Computed values

MgF2(110) surface, reaction Mg(NH2)2* → Mg vacancy + Mg(NH2)2(g) at a top Mg atom (originally bonded to 5 F), in-plane supercell area: 1.58 nm2 by RPBE//r2SCAN+rVV10 (remark: not checked against measurements; a state may be metastable) => ΔE_des of the etch product 3.13 eV
β-ZrF4(-111) surface, reaction ZrH4* → Zr vacancy + ZrH4(g) at a top Zr atom (originally bonded to 6 F), in-plane supercell area: 1.80 nm2 by RPBE//r2SCAN+rVV10 (remark: not checked against measurements) => ΔE_des of the etch product 3.07 eV
fluorinated (-111)-oriented slab of monoclinic ZrO2 with 18.0 × 10¹⁴ fluorine atoms per cm², reaction Zr(NMe3)* + 4 F* → Zr vacancy + ZrF4(NMe3)(g) at a top Zr atom (originally bonded to 6 F; already out on the surface, 6.4 Å from its lattice site), rebuilt surface geometry, in-plane cell area 1.33 nm² by RPBE//r2SCAN+rVV10 (remark: not checked against measurements; the surface has many rebuilt forms, and lower ones may exist; the surface is metastable, as it has a lower form) => ΔE_des of the etch product 0.59 eV
(01-12) surface of α-AlF3 at its hexacoordinate site, reaction Al(CH3CN)* + 3 F* → Al vacancy + AlF3(CH3CN)(g) at a top Al atom (originally bonded to 6 F), in-plane supercell area: 1.92 nm2 by r2SCAN+rVV10 (remark: not checked against measurements; a state may be metastable) => ΔE_des of the etch product 5.95 eV
ZnF2(101), reaction ZnCl2* → Zn vacancy + ZnCl2(g) at a top Zn atom (originally bonded to 5 F), 1.32 nm² cell by ωB97M-V//r2SCAN+rVV10 (remark: not checked against measurements; a state may be metastable) => ΔE_des of the etch product 2.93 eV
NiCl2(10-14) with one added NiCl2 unit, reaction NiH2* → NiH2(g) at the added Ni atom (originally bonded to 4 Cl), in-plane supercell area: 1.44 nm2 by RPBE//r2SCAN+rVV10 (remark: not checked against measurements; a state may be metastable; another spin state is close in energy) => ΔE_des of the etch product 1.45 eV
fluorinated rutile SnO2(110) (9.3 F/nm²), reaction Sn(CO)* + 4 F* → Sn vacancy + SnF4(CO)(g) at a top Sn atom (originally bonded to 5 O and 1 F), in-plane supercell area: 1.29 nm2 by HSE06-D3(BJ)//r2SCAN+rVV10 (remark: not checked against measurements; a state may be metastable; sensitive to the slab's thickness) => ΔE_des of the etch product 4.15 eV
ZrF4 (amorphous), reaction Zr(NMe2)* + 3 F* → Zr vacancy + ZrF3(NMe2)(g) at a top Zr atom (originally bonded to 6 F), in-plane supercell area: 1.39 nm2 by RPBE//r2SCAN+rVV10 (remark: not checked against measurements; one site of one small amorphous model) => ΔE_des of the etch product 1.54 eV
β-PbF2(111) surface, reaction Pb(TMEDA)* + 2 F* → Pb vacancy + PbF2(TMEDA)(g) (TMEDA = tetramethylethylenediamine) at a top Pb atom (originally bonded to 7 F), in-plane supercell area: 1.35 nm2 by RPBE//r2SCAN+rVV10 (remark: not checked against measurements; the vacancy's form may be peculiar to r2SCAN+rVV10) => ΔE_des of the etch product 2.03 eV
fluorinated bixbyite In2O3(111), with 3.4 F per nm², reaction In(OH)2* + F* → In vacancy + InF(OH)2(g) at a top In atom (originally bonded to 3 O and 3 F), 1.78 nm² cell by RPBE//r2SCAN+rVV10 (remark: not checked against measurements) => ΔE_des of the etch product 3.90 eV
clean bixbyite Sc2O3(111), reaction Sc(OCH3)3* + 3 H* (on O) → Sc vacancy holding 3 H + Sc(OCH3)3(g) at a top Sc atom (originally bonded to 5 O), in-plane supercell area: 1.67 nm2 by HSE06-D3(BJ)//r2SCAN+rVV10 (remark: not checked against measurements) => ΔE_des of the etch product 6.00 eV
SnF4(001) surface, reaction Sn(dmae)2* + 2 F* → Sn vacancy + SnF2(dmae)2(g) (dmae = 2-dimethylaminoethoxide) at a top Sn atom (originally bonded to 6 F), in-plane supercell area: 1.65 nm2 by rev-vdW-DF2//r2SCAN+rVV10 (remark: not checked against measurements) => ΔE_des of the etch product 3.69 eV
CuBr(110) surface, reaction Cu(CO)* + Br* → Cu vacancy + CuBr(CO)(g) at a top Cu atom (originally bonded to 3 Br), in-plane supercell area: 1.78 nm2 by r2SCAN+rVV10 (remark: not checked against measurements; the whole slab distorted, so it may not be the real surface) => ΔE_des of the etch product 1.70 eV
NiF2(110) surface, reaction Ni(NMe2)* + F* → Ni vacancy + NiF(NMe2)(g) at a top Ni atom (originally bonded to 5 F), in-plane supercell area: 1.20 nm2 by RPBE//r2SCAN+rVV10 (remark: not checked against measurements) => ΔE_des of the etch product 1.21 eV
bare CuO(111), reaction Cu(Me2amd)2* + 2 H* (on O) → Cu vacancy holding 2 H + Cu(Me2amd)2(g) (Me2amd = N,N'-dimethylacetamidinate) at a top Cu atom (originally bonded to 3 O), 1.39 nm² cell by r2SCAN+rVV10 (remark: not checked against measurements; a state may be metastable; another spin state is close in energy; crowded by its periodic images; r2SCAN+rVV10 distorts this crystal's cell) => ΔE_des of the etch product 3.50 eV
GaF3(01-12) with one added GaF3 unit, reaction Ga(OCH3)3* → Ga(OCH3)3(g) at the added Ga atom (originally bonded to 6 F), in-plane supercell area: 2.01 nm2 by ωB97M-V//r2SCAN+rVV10 (remark: not checked against measurements) => ΔE_des of the etch product 4.43 eV